Calculated properties

SnSi2Ge (space group Cm) by r2SCAN meta-GGA -> theoretical density 4.269 g cm⁻³, average nearest-neighbour interatomic distance 2.445 Å, lattice parameter a 13.51 Å, lattice parameter b 4.074 Å, c-axis length 7.103 Å, conventional unit-cell parameter β 99.90 °
CrSnO4 (space group P213) by r2SCAN meta-GGA -> theoretical density 4.487 g cm⁻³, average nearest-neighbour interatomic distance 1.735 Å, lattice parameter a 7.030 Å, mean distance between the chromium site and the 4 closest atoms 1.646 Å
SnVS3Se (space group P3m1) by r²SCAN+D3(BJ) -> theoretical density 4.635 g cm⁻³, average nearest-neighbour interatomic distance 2.519 Å, lattice parameter a 3.457 Å, c-axis length 11.93 Å, mean distance between the tin site and the 6 closest atoms 2.618 Å
V2SSe2Te (space group P3m1) by r²SCAN+D3(BJ) -> theoretical density 5.477 g cm⁻³, average nearest-neighbour interatomic distance 2.484 Å, lattice parameter a 3.425 Å, c-axis length 12.52 Å, mean distance between the vanadium site and the 6 closest atoms 2.520 Å